ZnO, Pt atom occupying a Zn lattice site, charge -1, spin 1/2, about Cs symmetry, nucleus: Zn with 4 O at 1.98 to 1.99 Å, 2.85 Å from the atom with the most spin, mean of 2 alike / HSE06 (remark: the isotropic part lacks core polarization) / ⁶⁷Zn Fermi contact parameter a -6.22 MHz / ⁶⁷Zn anisotropic hyperfine constant b (A∥ = a + 2b) 1.13 MHz
bixbyite In₂O₃, Zn atom occupying an In lattice site complexed with a Ti atom occupying an In lattice site, charge +1, spin 1/2, on the In site with 6 O at a mean 2.19 Å and the In site with 6 O at a mean 2.19 Å, about C1 symmetry, nucleus: Zn with 4 O at 1.98 to 2.13 Å, part of the defect, 2.68 Å from the atom with the most spin / r2SCAN on HSE06 geometries (remark: a lower, rearranged state exists; the isotropic part lacks core polarization) / ⁶⁷Zn Fermi contact parameter a -17.1 MHz / ⁶⁷Zn anisotropic hyperfine constant b (A∥ = a + 2b) 1.99 MHz
GaN, Zn atom occupying a Ga lattice site complexed with a Cd atom occupying a Ga lattice site, charge -1, spin 1/2, about C1 symmetry, nucleus: Zn with 4 N at 2.00 to 2.02 Å, part of the defect, 2.01 Å from the atom with the most spin / r2SCAN on HSE06 geometries (remark: the isotropic part lacks core polarization) / ⁶⁷Zn Fermi contact parameter a -29.8 MHz / ⁶⁷Zn anisotropic hyperfine constant b (A∥ = a + 2b) -5.13 MHz
ZnGaInO₄ (P2/m), N atom occupying an O lattice site complexed with a N atom occupying an O lattice site, Ga and Zn ordered in rows, charge +2, spin 1, on the O site with 2 Ga and 2 Zn at a mean 1.99 Å and the O site with 3 In and 1 Zn at a mean 2.12 Å, about C1 symmetry, nucleus: Zn with 3 O at 1.96 to 2.00 Å and 1 N at 2.08 Å, 2.83 Å from the atom with the most spin / HSE06 (remark: the ground state is unsure; the isotropic part lacks core polarization) / ⁶⁷Zn Fermi contact parameter a 28.8 MHz / ⁶⁷Zn anisotropic hyperfine constant b (A∥ = a + 2b) 2.57 MHz
wurtzite AlN (P63mc), Zn on Al's site next to a vacancy of N, charge -1, spin 1/2, about Cs symmetry, nucleus: Zn with 3 N at 2.03 to 2.09 Å, part of the defect, 2.86 Å from the atom with the most spin / r2SCAN on HSE06 geometries (remark: the isotropic part lacks core polarization) / ⁶⁷Zn Fermi contact parameter a 73.7 MHz / ⁶⁷Zn anisotropic hyperfine constant b (A∥ = a + 2b) 4.80 MHz
β-Ga₂O₃ (C2/m), Zn atom occupying a Ga lattice site complexed with a C atom occupying an O lattice site, charge 0, spin 1/2, on the Ga site with 4 O at a mean 1.84 Å and the O site with 3 Ga at a mean 1.87 Å, about C1 symmetry, nucleus: Zn with 3 O at 1.88 to 1.95 Å and 1 C at 2.15 Å, part of the defect, 2.15 Å from the atom with the most spin / PBEsol on HSE06 geometries (remark: the isotropic part lacks core polarization) / ⁶⁷Zn Fermi contact parameter a 74.5 MHz / ⁶⁷Zn anisotropic hyperfine constant b (A∥ = a + 2b) 12.4 MHz
α-Al2O3 (R-3c), Zn on Al's site next to interstitial Cu, charge +1, spin 1/2, about C1 symmetry, nucleus: Zn with 6 O at 1.93 to 2.13 Å and 1 Cu at 2.18 Å, part of the defect, 2.18 Å from the atom with the most spin / r2SCAN on HSE06 geometries (remark: the isotropic part lacks core polarization) / ⁶⁷Zn Fermi contact parameter a -6.83 MHz / ⁶⁷Zn anisotropic hyperfine constant b (A∥ = a + 2b) 0.16 MHz